First-principles data

With BLYP, we obtain for ordered Zr0.8Ti0.2N (space group C2/m, monoclinic) a theoretical energy band gap of 0.00 eV.
With r2SCAN+rVV10, we obtain for SnTiSSe3 (space group Cm, monoclinic) a calculated density of 5.071 g/cm^3, a mean nearest-neighbour (NN) spacing of 2.537 Å, a length of lattice vector a of 13.71 Å, a b lattice parameter of 3.634 Å, a unit-cell edge length c of 6.465 Å and a lattice angle β of the conventional cell of 117.7 degrees.
Calculations on Cu4Co2Al (space group P1, triclinic) with MACE-MPA-0 (machine-learned potential) yield a compression modulus of 143 GPa.
With revTPSS, we obtain for Na3Li3Zn2NiO6 (space group P31m) a magnetic moment per atom of 0.13 μB per atom.
Calculations on PbSc2 (space group P4/nmm, tetragonal) with OFR2 yield a heat of formation of -0.48 eV/atom.
With DFT-PBEsol, we obtain for Be2Hg2MgTe5 (space group Imm2, orthorhombic) a volume per atom of 29.0 Å³ per atom.
With rVV10, we obtain for α-MoTe2 (+4.5% [1-100]/[0001] shear strain) a strain energy per atom of 2.590 meV per atom and a shear stress of 0.648 GPa.
With DFT (r2SCAN), we obtain for YB6 (space group Pm-3m, cubic) ([111] axis strained uniaxially by +2%) a theoretical energy band gap of 0.00 eV.